DFT results

NiRh₃Zn₄ [P4/mmm]
functional: DFT (r2SCAN)
magnetic moment per atom: 0.0 μ_B/atom

y-O₇Si₂Y₂
functional: hybrid DFT (HSE06)
magnetic moment per atom: 0.0 μ_B/atom